{"compound": "Pca2₁ HfO2 with 3.12% Al on cation sites and 1.56% H on anion sites", "system": "cell and ions relaxed to zero stress, single Hf31AlO63H SQS cell, single-domain state, 1 along the long axis, 3 along P measured from the fluorite phase", "method": "r2SCAN+rVV10", "remark": "not checked against measurements", "piezoelectric stress coefficient e33 [C m⁻²]": -1.54, "piezoelectric stress coefficient e31 [C m⁻²]": -1.69, "piezoelectric stress coefficient e32 [C m⁻²]": -1.50, "piezoelectric stress coefficient e15 [C m⁻²]": -0.28, "piezoelectric stress coefficient e24 [C m⁻²]": 0.63}
{"compound": "polar orthorhombic (Pca21) Hf0.5Zr0.5O2 with Sr on 3.12% of the cation sites and W on 3.12% of the cation sites", "system": "cell and ions relaxed to zero stress, single Hf15Zr15SrWO64 SQS cell, single-domain state, 1 along the long axis, 3 along P measured from the fluorite phase", "method": "DFT-LDA", "remark": "not checked against measurements", "piezoelectric stress coefficient e33 [C m⁻²]": -1.71, "piezoelectric stress coefficient e31 [C m⁻²]": -1.56, "piezoelectric stress coefficient e32 [C m⁻²]": -1.55, "piezoelectric stress coefficient e15 [C m⁻²]": -0.19, "piezoelectric stress coefficient e24 [C m⁻²]": 0.76}
{"compound": "polar Pca2₁ HfO2 containing Tb on 6.25% of cation sites together with compensating O-site vacancies on 1.56% of O sites", "system": "cell and ions relaxed to zero stress, single Hf30Tb2O63 SQS cell, single-domain state, 1 along the long axis, 3 along P measured from the fluorite phase", "method": "DFT (r2SCAN)", "remark": "not checked against measurements", "piezoelectric stress coefficient e33 [C m⁻²]": -1.26, "piezoelectric stress coefficient e31 [C m⁻²]": -1.66, "piezoelectric stress coefficient e32 [C m⁻²]": -1.43, "piezoelectric stress coefficient e15 [C m⁻²]": -0.27, "piezoelectric stress coefficient e24 [C m⁻²]": 0.59}
{"compound": "polar orthorhombic (Pca21) Hf0.5Zr0.5O2 with Ta on 12.5% of the cation sites and N on 6.25% of the anion sites", "system": "stress-free, one quasi-random Hf14Zr14Ta4O60N4 cell, single domain, axis 1 the long one and 3 along the polarization as counted from fluorite", "method": "DFT (PBEsol)", "remark": "not checked against measurements", "piezoelectric stress coefficient e33 [C m⁻²]": -1.22, "piezoelectric stress coefficient e31 [C m⁻²]": -1.75, "piezoelectric stress coefficient e32 [C m⁻²]": -1.58, "piezoelectric stress coefficient e15 [C m⁻²]": -0.34, "piezoelectric stress coefficient e24 [C m⁻²]": 0.76}
{"compound": "polar orthorhombic (Pca21) ZrO2 with Si on 3.12% of the cation sites and Ce on 3.12% of the cation sites", "system": "cell and ions relaxed to zero stress, single Zr30SiCeO64 SQS cell, single-domain state, 1 along the long axis, 3 along P measured from the fluorite phase", "method": "r2SCAN+rVV10", "remark": "not checked against measurements", "piezoelectric stress coefficient e33 [C m⁻²]": -1.88, "piezoelectric stress coefficient e31 [C m⁻²]": -1.92, "piezoelectric stress coefficient e32 [C m⁻²]": -2.05, "piezoelectric stress coefficient e15 [C m⁻²]": -0.24, "piezoelectric stress coefficient e24 [C m⁻²]": 1.68}
{"compound": "polar orthorhombic (Pca21) ZrO2 with Sr on 6.25% of the cation sites and W on 6.25% of the cation sites", "system": "cell and ions relaxed to zero stress, single Zr28Sr2W2O64 SQS cell, single-domain state, 1 along the long axis, 3 along P measured from the fluorite phase", "method": "r2SCAN+rVV10", "remark": "not checked against measurements", "piezoelectric stress coefficient e33 [C m⁻²]": -2.12, "piezoelectric stress coefficient e31 [C m⁻²]": -2.40, "piezoelectric stress coefficient e32 [C m⁻²]": -2.08, "piezoelectric stress coefficient e15 [C m⁻²]": -0.29, "piezoelectric stress coefficient e24 [C m⁻²]": 0.80}
{"compound": "polar Pca2₁ phase of HfO2 with 6.25 cat.% Sn", "system": "(001) film, 0% biaxial strain, Hf30Sn2O64 SQS cell, single domain, axis 1 = long axis, axis 3 ∥ P (fluorite reference)", "method": "r2SCAN+rVV10", "remark": "not checked against measurements", "piezoelectric stress coefficient e33 [C m⁻²]": -1.61, "piezoelectric stress coefficient e31 [C m⁻²]": -2.00, "piezoelectric stress coefficient e32 [C m⁻²]": -1.56, "piezoelectric stress coefficient e15 [C m⁻²]": -0.32, "piezoelectric stress coefficient e24 [C m⁻²]": 0.55}
{"compound": "polar Pca2₁ Hf0.75Zr0.25O2 containing Gd on 6.25% of cation sites together with compensating O-site vacancies on 1.56% of O sites", "system": "cell and ions relaxed to zero stress, single Hf23Zr7Gd2O63 SQS cell, single-domain state, 1 along the long axis, 3 along P measured from the fluorite phase", "method": "r2SCAN+rVV10", "remark": "not checked against measurements", "piezoelectric stress coefficient e33 [C m⁻²]": -1.46, "piezoelectric stress coefficient e31 [C m⁻²]": -1.37, "piezoelectric stress coefficient e32 [C m⁻²]": -1.53, "piezoelectric stress coefficient e15 [C m⁻²]": -0.19, "piezoelectric stress coefficient e24 [C m⁻²]": 0.63}
{"compound": "polar orthorhombic (Pca21) ZrO2 with Mg on 6.25% of the cation sites and Ta on 12.5% of the cation sites", "system": "cell and ions relaxed to zero stress, single Zr26Ta4Mg2O64 SQS cell, single-domain state, 1 along the long axis, 3 along P measured from the fluorite phase", "method": "DFT (PBEsol)", "remark": "not checked against measurements", "piezoelectric stress coefficient e33 [C m⁻²]": -1.60, "piezoelectric stress coefficient e31 [C m⁻²]": -1.97, "piezoelectric stress coefficient e32 [C m⁻²]": -1.81, "piezoelectric stress coefficient e15 [C m⁻²]": -0.27, "piezoelectric stress coefficient e24 [C m⁻²]": 0.77}
{"compound": "wurtzite ZnS with Cd on 8.33% of the cation sites", "system": "stress-free, one quasi-random Zn44Cd4S48 cell, single domain", "method": "DFT (r2SCAN)", "remark": "not checked against measurements", "piezoelectric stress coefficient e33 [C m⁻²]": 0.19, "piezoelectric stress coefficient e31 [C m⁻²]": -0.16, "piezoelectric stress coefficient e15 [C m⁻²]": -0.12, "effective piezoelectric stress coefficient e31,f of a clamped film [C m⁻²]": -0.22}
{"compound": "polar Pca2₁ Hf0.75Zr0.25O2 containing Y on 12.5% of cation sites together with compensating O-site vacancies on 3.12% of O sites", "system": "cell and ions relaxed to zero stress, single Hf21Zr7Y4O62 SQS cell, single-domain state, 1 along the long axis, 3 along P measured from the fluorite phase", "method": "hybrid DFT (HSE06)", "remark": "not checked against measurements", "piezoelectric stress coefficient e33 [C m⁻²]": -0.53, "piezoelectric stress coefficient e31 [C m⁻²]": -0.36, "piezoelectric stress coefficient e32 [C m⁻²]": -0.96, "piezoelectric stress coefficient e15 [C m⁻²]": 0.12, "piezoelectric stress coefficient e24 [C m⁻²]": 0.61}
{"compound": "wurtzite Al0.67Sc0.33N with Ca on 4.17% of the cation sites and Hf on 4.17% of the cation sites", "system": "stress-free, one quasi-random Al28Sc16Hf2Ca2N48 cell, single domain", "method": "DFT (r2SCAN)", "remark": "not checked against measurements", "piezoelectric stress coefficient e33 [C m⁻²]": 2.47, "piezoelectric stress coefficient e31 [C m⁻²]": -0.68, "piezoelectric stress coefficient e15 [C m⁻²]": -0.25, "effective piezoelectric stress coefficient e31,f of a clamped film [C m⁻²]": -2.34}
{"compound": "polar Pca2₁ phase of Hf0.25Zr0.75O2 with 3.12 cat.% Si", "system": "cell and ions relaxed to zero stress, single Zr24Hf7SiO64 SQS cell, single-domain state, 1 along the long axis, 3 along P measured from the fluorite phase", "method": "DFT (r2SCAN)", "remark": "not checked against measurements", "piezoelectric stress coefficient e33 [C m⁻²]": -1.64, "piezoelectric stress coefficient e31 [C m⁻²]": -2.22, "piezoelectric stress coefficient e32 [C m⁻²]": -1.79, "piezoelectric stress coefficient e15 [C m⁻²]": -0.47, "piezoelectric stress coefficient e24 [C m⁻²]": 0.88}
{"compound": "polar orthorhombic (Pca21) Hf0.5Zr0.5O2 with Sr on 6.25% of the cation sites and Nb on 12.5% of the cation sites", "system": "stress-free, one quasi-random Hf13Zr13Nb4Sr2O64 cell, single domain, axis 1 the long one and 3 along the polarization as counted from fluorite", "method": "DFT (PBEsol)", "remark": "not checked against measurements", "piezoelectric stress coefficient e33 [C m⁻²]": -1.18, "piezoelectric stress coefficient e31 [C m⁻²]": -2.02, "piezoelectric stress coefficient e32 [C m⁻²]": -2.01, "piezoelectric stress coefficient e15 [C m⁻²]": -0.14, "piezoelectric stress coefficient e24 [C m⁻²]": 1.04}
{"compound": "polar Pca2₁ ZrO2 containing Eu on 12.5% of cation sites together with compensating O-site vacancies on 3.12% of O sites", "system": "cell and ions relaxed to zero stress, single Zr28Eu4O62 SQS cell, single-domain state, 1 along the long axis, 3 along P measured from the fluorite phase", "method": "hybrid DFT (HSE06)", "remark": "not checked against measurements; a more distorted form of the stress-free polar phase is lower; functionals disagree widely", "piezoelectric stress coefficient e33 [C m⁻²]": -0.80}
{"compound": "polar orthorhombic (Pca21) ZrO2 with Ge on 6.25% of the cation sites and Sn on 6.25% of the cation sites", "system": "cell and ions relaxed to zero stress, single Zr28Ge2Sn2O64 SQS cell, single-domain state, 1 along the long axis, 3 along P measured from the fluorite phase", "method": "DFT (r2SCAN)", "remark": "not checked against measurements; the polar phase is strongly distorted", "piezoelectric stress coefficient e33 [C m⁻²]": -2.55, "piezoelectric stress coefficient e31 [C m⁻²]": -3.39, "piezoelectric stress coefficient e32 [C m⁻²]": -2.62, "piezoelectric stress coefficient e15 [C m⁻²]": -0.56, "piezoelectric stress coefficient e24 [C m⁻²]": 0.88}